Computed values

CCHCHCCCHO adsorbate on Ir(211) by rev-vdW-DF2 => shortest bond from adsorbate C to surface Ir 1.99 Å, shortest bond from adsorbate O to surface Ir 2.20 Å, longest C-C bond length within the adsorbate 1.47 Å, C-O bond length within the adsorbate 1.26 Å
CH3CCHCCH on Al/Ir-terminated IrAl(110) by rev-vdW-DF2 => shortest bond from adsorbate C to surface Ir 2.02 Å, shortest bond from adsorbate C to surface Al 2.18 Å, longest C-C bond length within the adsorbate 1.50 Å